Simulation summary

With DFT (r2SCAN), we obtain for an O atom (bonded to 1 In, 1 Ga and 2 Zn; 3.28 Å from the defect) at an O vacancy with one H 2.7 Å away (charge -1; as H on metal; the missing O was bonded to 2 In and 1 Zn; the metals nearest to the vacant site are Zn at 1.7 Å, In at 1.7 Å, In at 2.3 Å, Zn at 3.2 Å and In at 3.3 Å) in amorphous InGaZnO4 of low density (5.53 g/cm³) (remark: such values missed their lab check; a learned potential made the glass; metals trap two of the electrons, and in HSE06 such forms are almost never as stable as charge +1) a C_Q(¹⁷O) of 2.33 MHz and a quadrupolar asymmetry of 0.78.

With ωB97M-V/SMD//B3LYP-D4, we obtain for Si-Sn bond oxidation in an aqueous medium with HO₂⁻ as the oxidant (SiGeSn represented by a SiH₃-SnH₃ cluster) (3 further explicit waters, etchant at 1 mol/L, multistep oxidation) (remark: this method missed its lab check) a ΔG‡(25 °C, largest rise from reactants or any earlier minimum) of 35.7 kJ mol⁻¹ and a log10 of the Eyring rate constant per bond (s⁻¹) at 25 °C and 1 M etchant of 6.5.

With HISS, we obtain for a near-interface H_i at the GaN(0001)/Al₂SiO₅ interface (1.8 Å into the GaN from interface 1, the Ga face, (0001), of GaN against Al2SiO5, bonded to 1 N at charge +1, bonded to 1 Ga at charge -1) (remark: one site in one model; its depth differs with its charge; the same calculation in HSE06 missed its lab check) a (+1/-1) charge transition level above the VBM of GaN of 3.19 eV.

Calculations on the reaction SiH4(g) + H* → SiH3* + H2(g) (exchange with a surface group; the molecule's H atom bonds to the surface group's H atom, and the rest of the molecule stays on the surface) at a surface P atom on H-passivated InP(001) with a 2×2 reconstruction (one H on each dimer, 1.39 nm² cell) with r2SCAN+rVV10 (remark: not checked against measurements) yield a reaction energy from separated reactants to separated products of -0.13 eV, a reaction energy at the most stable site found, from separated reactants to separated products of -0.33 eV and a reaction energy from separated reactants to adsorbed products, before desorption of -0.16 eV.